We ran B3LYP on a neutral O vacancy (4-fold site) in Li2BaMnV2O8 (P-3) (supercell of 42 atoms) and found that its calculated maximum gap around the Fermi energy is 2.479 eV, its calculated energy gap between occupied and unoccupied states is 2.479 eV, its net spin magnetization integrated over the cell is 15 Bohr magnetons and its maximum local spin moment is 4.320 Bohr magnetons. We ran r²SCAN+D3(BJ) on C substituting for N (site 7 of 8) in InGaAl2N4 (P3m1) (sublattice concentration 1/24) (remark: doubtful: the moment doesn't fit the electron count, so bands are partly filled on this k-mesh) and found that its calculated maximum gap around the Fermi energy is 0.608 eV and its calculated energy gap between occupied and unoccupied states is 0.000 eV. When Sn substituting for Ag (site 1 of 2) in Ag3PSe4 (Pmn21) (1 in 12) is calculated with MS-PBEl, the calculated maximum gap around the Fermi energy is 0.440 eV and the calculated energy gap between occupied and unoccupied states is 0.000 eV. We ran PBEsol on a neutral Cd vacancy (site 2 of 2) in Mg3Cd2HgS6 (Cm) (36-atom cell) (remark: doubtful: the moment doesn't fit the electron count, so bands are partly filled on this k-mesh) and found that its calculated maximum gap around the Fermi energy is 1.557 eV and its calculated energy gap between occupied and unoccupied states is 0.000 eV. When SrSiO3 (Pm-3m) is calculated with DD-r²SCANH, the calculated maximum gap around the Fermi energy is 6.251 eV and the calculated energy gap between occupied and unoccupied states is 6.251 eV. When Ga6Al2P5Sb3 (R3m) is calculated with HSE06, the calculated maximum gap around the Fermi energy is 0.310 eV and the calculated energy gap between occupied and unoccupied states is 0.310 eV. We ran HSE06 on Al substituting for Hg in CsHg2InSe4 (I222) (1 in 8) and found that its calculated maximum gap around the Fermi energy is 1.763 eV and its calculated energy gap between occupied and unoccupied states is 0.000 eV. We ran N12 on KMgAgSe2 (Cmme) and found that its calculated maximum gap around the Fermi energy is 1.864 eV and its calculated energy gap between occupied and unoccupied states is 1.864 eV. When Br substituting for Te (next to 3 Al) in Ga3AlTeSe3 (P3m1) (sublattice concentration 1/6) is calculated with rVV10 (remark: doubtful), the calculated maximum gap around the Fermi energy is 0.345 eV. We ran HSE12s on a neutral Se vacancy in NiSe2V2O10 (P-1) (30-atom cell) and found that its calculated maximum gap around the Fermi energy is 1.432 eV, its calculated energy gap between occupied and unoccupied states is 1.432 eV, its net spin magnetization integrated over the cell is 2 Bohr magnetons and its maximum local spin moment is 1.632 Bohr magnetons. We ran PBEsol+D3(BJ) on Zn3STe2 (P6_3mc) and found that its calculated maximum gap around the Fermi energy is 0.311 eV and its calculated energy gap between occupied and unoccupied states is 0.311 eV. We ran HSE06 on Te substituting for S (3-fold site) in Al2S3 (aluminium sulfide) (I4_1md) (sublattice concentration 1/24) and found that its calculated maximum gap around the Fermi energy is 3.638 eV and its calculated energy gap between occupied and unoccupied states is 3.638 eV. In experiments on undoped Al2S3 (P61), the band gap is 4.1 eV.